Simulation summary

Within DFT (PBEsol), orthorhombic Sn$_{2}$Ca$_{2}$SrBa (Pmn2$_{1}$) (remark: doubtful: the gap is so narrow that the bands may be inverted) is found to have an electron effective mass of 0.19 m_e.
monoclinic ordered CdSe$_{0.25}$Te$_{0.75}$ (Cm) was studied in r2SCAN meta-GGA, where its electron effective mass equals 0.09 m_e.
orthorhombic Hf$_{3}$N$_{2}$O$_{3}$ (Cmcm) (uniaxial strain ∥ [100]: -1.5%) was studied in DFT (PBEsol), where its electron effective mass equals 0.86 m_e.
Within r2SCAN meta-GGA, monoclinic ordered Sn$_{0.5}$Si$_{0.5}$O$_{2}$ (P2$_{1}$) is found to have an electron effective mass of 0.57 m_e.
tetragonal scandium tantalate (P$\bar{4}$m2) was studied in DFT (PBEsol) (remark: doubtful), where its electron effective mass equals 0.65 m_e.
Within r2SCAN meta-GGA, rhombohedral Al$_{2}$ScB$_{2}$N$_{5}$ (R3m) (remark: doubtful) is found to have an electron effective mass of 5.63 m_e.
tetragonal NbTaK$_{2}$O$_{6}$ (P4mm) ((001) biaxial strain, ε = -2%) was studied in revPBE (remark: doubtful), where its electron effective mass equals 0.43 m_e.
orthorhombic TaBiPb$_{2}$O$_{6}$ (Pmm2) was studied in r2SCAN+rVV10, where its electron effective mass equals 0.55 m_e.
orthorhombic NbCl$_{2}$I$_{2}$ (Immm) was studied in rev-vdW-DF2, where its electron effective mass equals 1.41 m_e.
tetragonal Zr$_{2}$PbBaO$_{6}$ (I4mm) ((001) biaxial strain, ε = +1.6%) was studied in DFT (PBEsol), where its electron effective mass equals 0.58 m_e.
rhombohedral ordered MgTe$_{0.25}$Se$_{0.75}$ (R3m) ((0001) biaxial strain, ε = -2%) was studied in DFT (PBE), where its electron effective mass equals 0.19 m_e.
trigonal ordered Cd$_{0.5}$Zn$_{0.5}$S (P3m1) was studied in DFT (PBE), where its electron effective mass equals 0.14 m_e.
Within DFT (PBEsol), Ba2CaWO6 (I4/m) is found to have an electron effective mass of 0.81 m_e.
rhombohedral ordered Hf$_{0.2}$Zr$_{0.8}$O$_{2}$ (R$\bar{3}$m) was studied in r2SCAN meta-GGA, where its electron effective mass equals 0.94 m_e.
h-boron nitride (P6$_{3}$/mmc) (+2.25% shear deformation between [11$\bar{2}$0] and [1$\bar{1}$00]) was studied in GFN1-xTB (tight binding), where its electron effective mass equals 0.71 m_e.
Within rev-vdW-DF2, trigonal Y$_{2}$Ge$_{2}$O$_{5}$ (P$\bar{3}$m1) is found to have an electron effective mass of 0.42 m_e.
Within DFT-LDA, monoclinic ordered Sn$_{0.625}$Ge$_{0.375}$O (Cm) is found to have an electron effective mass of 0.40 m_e.
Within r2SCAN meta-GGA, tetragonal mercury indium sulfide (I$\bar{4}$) is found to have an electron effective mass of 0.19 m_e.
Within PBE+D3, In2GaAl3N6 (Cm) (+4.5% shear strain between [100] and [010]) is found to have an electron effective mass of 0.21 m_e.
Na3SbO4 (I-43m) was studied in r2SCAN meta-GGA, where its electron effective mass equals 0.42 m_e.
cubic zirconia was studied in AM05, where its electron effective mass equals 0.76 m_e.
cubic perovskite calcium titanate was studied in DFT (PBE), where its electron effective mass equals 0.56 m_e.
SnGe2O6 (C2) (on the lattice of SnSi2O6) was studied in vdW-DF-cx, where its electron effective mass equals 0.45 m_e.
Within DFT-LDA, hexagonal Sr$_{5}$As$_{3}$H (P6$_{3}$/mcm) (remark: doubtful) is found to have an electron effective mass of 0.32 m_e.